Calculated properties

| Compound | Symmetry | Method | Result |
|---|---|---|---|
| scandium dioxide | C2/m, #12 | the study of doping limits (r2SCAN, against HSE06's band edges) | n-type pinning energy below the CBM 2.45 eV; p-type Fermi level limit above Ev 0.29 eV |
| Na2CuVO4 | Pmn21 | the study of doping limits (r2SCAN, against HSE06's band edges) | n-type pinning energy below the CBM 1.73 eV |
| Ga4Li2Mg5Te12 | P1, #1 | the study of doping limits (r2SCAN, against HSE06's band edges) | n-type pinning energy below the CBM 1.08 eV; p-type Fermi level limit above Ev 0.94 eV; lower of the n-type and p-type doping limits 0.94 eV |
| As2STe2 | R-3m, #166 | the study of doping limits (r2SCAN+rVV10, against HSE06's band edges) | n-type pinning energy below the CBM 0.42 eV; p-type Fermi level limit above Ev 0.17 eV |
| Pr7BiO8I8 | P4mm | the study of doping limits (r2SCAN+rVV10, against HSE06's band edges) | n-type pinning energy below the CBM 1.13 eV |
| BiCuPtS3 | P212121 | the study of doping limits (r2SCAN, against HSE06's band edges) | n-type pinning energy below the CBM -0.13 eV; p-type Fermi level limit above Ev -0.39 eV |
| BaCa4Cu2N4 | P4/ncc | the study of doping limits (r2SCAN, against HSE06's band edges) | n-type pinning energy below the CBM -0.64 eV; p-type Fermi level limit above Ev 0.08 eV |
| yttrium carbodiimide | C2/m, #12 | the study of doping limits (r2SCAN, against HSE06's band edges) | n-type pinning energy below the CBM -0.23 eV; p-type Fermi level limit above Ev 1.18 eV |